Computed values

According to HISS, tetragonal AgGaS₄Zn₂ [I4̄2m] has a computed smallest direct gap of 3.188 eV. According to DFT (PBEsol), tetragonal CuFe₂Zr₃ [P4/mmm] has a min. optical phonon freq. at Γ (imag. as negative) of 57.81 cm⁻¹.